Computed values

hcp Zn (space group P63/mmc); BLYP; density of states N(E) averaged over approximately EF ± 0.2 eV 0.189 states/eV per atom; mean Fermi velocity ⟨vF⟩ 14.29 10⁵ m/s
AgCu₈ (space group P3̄1m, no. 162), +1% uniaxial strain along [1-100]; TM (remark: doubtful: the k-mesh, or the interpolation on it, may be too coarse); density of states N(E) averaged over approximately EF ± 0.2 eV 0.272 states/eV per atom
Bi₃InSe₆ (space group R3̄m, no. 166), R-3m order with 0% unlike pairs; GFN1-xTB (tight binding) (remark: doubtful: the cell's symmetry or starting geometry may have kept it from a lower structure); ΔE relative to the R3m configuration 46.26 meV atom⁻¹
Ba₂CuO₂F₂ (space group I4/mmm, no. 139), at 4 GPa; WC; density of states N(E) averaged over approximately EF ± 0.2 eV 0.105 states/eV per atom